PET-OMat-S+D3(BJ) (machine-learned potential) gives the (11-20) surface of Be3ZnS2Te2 (R3m, no. 160) (5.8 Å slab) a surface energy σ of 0.64 J m⁻².
GGA-PBE gives the (010) surface of W3Mo (Immm) (4.5 Å film) (remark: doubtful: it includes the strain energy of another functional's geometry) a surface energy σ of 3.18 J m⁻².
GGA-PBE gives the (11-20) surface of ordered Ga0.5Al0.5N (R3m, no. 160) (6.3 Å slab) a surface energy σ of 1.93 J m⁻².
GGA-PBE gives the (110) surface of D03-ordered triiron aluminide (6.1 Å slab) a surface energy σ of 2.14 J m⁻².
MACE-MPA-0 (machine-learned potential) gives the (100) surface of ZrCoNiSi2 (I-4m2, no. 119) (5.6 Å slab) a surface energy σ of 2.15 J m⁻².
GGA-PBE predicts that the (100) surface of CoAuGeSi (Pmn21, no. 31) (7.1 Å slab) (remark: doubtful: it includes the strain energy of another functional's geometry) has a surface energy σ of 1.01 J m⁻².
GGA-PBE predicts that the (11-20) surface of ordered In0.4Ga0.4Al0.2As (R3m, no. 160) (8.4 Å slab) has a surface energy σ of 0.48 J m⁻².
GGA-PBE gives the (11-20) surface of Al3SbAs2 (P3m1, no. 156) (8.3 Å slab) a surface energy σ of 0.57 J m⁻².